Calculated properties

amorphous-phase InGaZnO4, Ga atom (bonded to 5 O; 3.89 Å from the defect) at an O vacancy holding two H (charge 0; as two H on metals; the missing O was bonded to 3 In and 1 Zn; nearest metals Zn at 1.9 Å, In at 2.2 Å, In at 2.2 Å, In at 2.3 Å and Zn at 3.0 Å) by HSE06 on r²SCAN geometries (remark: such values missed their lab check; a learned potential made the glass) -> ⁷¹Ga NMR quadrupolar coupling parameter C_Q -9.5 MHz